DFT results

## NbPdS6Ta (space group Cm, No. 8)
PBE+D3(BJ) results
a-axis lattice constant: 11.56 Å
unit-cell parameter b: 3.240 Å
c lattice constant: 9.821 Å
crystal density: 5.694 g/cc
average distance from each atom to its closest neighbor: 2.402 Å
lattice parameter β (conventional cell): 114.7 °